Computed values

La5Te5S2 (space group C2/m, no. 12) by r2SCAN+rVV10 => density of states at the Fermi level 0.18 per eV per atom
Rb7K5O6 (rubidium potassium oxide) (space group Amm2, no. 38) by r2SCAN+rVV10 => ΔH_f -1.08 eV per atom
LiTf (space group P21/c, no. 14) by r2SCAN+rVV10 => elastic modulus c11 22.7 GPa, elastic modulus c12 12.0 GPa, elastic modulus c13 11.0 GPa, elastic modulus c22 30.9 GPa, elastic modulus c23 15.6 GPa, elastic modulus c33 30.5 GPa
Y4SnAsTe2 (space group P2/m, no. 10) by r2SCAN+rVV10 (remark: metallic, and in good metals electrons carry most of the heat) => B/G ratio 1.58, P-wave velocity V_P 4.56 km/s, transverse sound velocity 2.67 km/s, mean acoustic wave velocity 2.96 km/s, T_Debye 290 K, minimum lattice contribution to the thermal conductivity 0.59 W/(m K)
RbCoAsCl6 (space group C2, no. 5) by r2SCAN+U+rVV10 => effective DOS N_v (T = 300 K) 2.4e+20 cm⁻³, energy separation to the next valence band of the same spin 0.56 eV, splitting between the highest spin-up and highest spin-down valence states 0.16 eV
AgCuTiSe3 (silver copper titanium selenide) (space group P21/m, no. 11) by r²SCAN => energy offset between the first and second valence bands 0.21 eV
Cs2Co3S4 (cesium cobalt sulfide) (space group P63/mmc, no. 194) by r²SCAN => magnitude of C_Q(Co) 76.3 MHz, highest NQR transition frequency for Co 16.0 MHz
ZnNi2SbO6 (space group R3) by r2SCAN+U => net magnetic moment μ 0.30 μB/atom
hexagonal plutonium(III) hydride (space group P63/mmc, no. 194) by r²SCAN => m_n* parallel to the (001) plane 0.34 m0, electron effective mass along [001] 0.76 m0
Mg-Bi compound Mg7Bi (space group P-6m2, no. 187) by r²SCAN => ε_2 at 3 eV excluding the intraband (Drude) term 6.3, ε_2 at 5 eV excluding the intraband (Drude) term 1.3
AgInZrS4 (silver indium zirconium sulfide) (space group Imma, no. 74) by r2SCAN shifted to the HSE06 gap => refractive index n along [100] at λ = 589 nm 3.28, refractive index n_b at 589 nm 3.40, refractive index n in the crystallographic c direction at λ = 589 nm 3.20
C22H18CuEr2N2O18 (space group P-1, no. 2) by r2SCAN+rVV10 shifted to the HSE06 gap (remark: 4f levels left out) => threshold energy for direct absorption of 1 per micrometer 4.70 eV, calculated optical absorption onset relative to E_g 0.58 eV, threshold energy for direct absorption of 10 per micrometer 5.49 eV, direct absorption coefficient at 589 nm 0.00 per μm, limiting efficiency of a 0.5-micrometre-thick solar cell based on the direct absorption spectrum 0.0 %